r²SCAN+rVV10 gives Y substituting for Hf paired with an O vacancy at the 180° domain wall on (100) in polar orthorhombic (Pca2₁) Hf0.5Zr0.5O2 (opposite tetragonal pattern in the two domains, no polar-layer offset, cation species alternating plane by plane along [001], defect complex of charge +1 at fractional coordinates (0, 0, 0) and (0.25, -0.25, 0.25) of the nonpolar parent phase, 3-fold oxygen site, one complex per 51 Å² of wall) a minimum Y bond length at the lowest-energy domain-wall site of 2.14 Å, a net atomic charge of Y from Bader analysis, most stable site at the DW of 2.23 e, a min. Y bond length (preferred domain) of 2.11 Å and a Bader charge on Y in the energetically favored domain of 2.22 e.

r²SCAN+rVV10 gives substitutional Y_Hf defect at the (100) 180° domain wall of Pca2_1 HfO2 (tetragonal motif maintained across the boundary, polar layers not offset, defect with charge -1 at (0.5, 0, 0.5) in the paraelectric parent cell, 51 Å² of boundary per defect) a minimum Y bond length at the lowest-energy domain-wall site of 2.15 Å, a net atomic charge of Y from Bader analysis, most stable site at the DW of 2.25 e, a min. Y bond length (preferred domain) of 2.14 Å and a Bader charge on Y in the energetically favored domain of 2.24 e.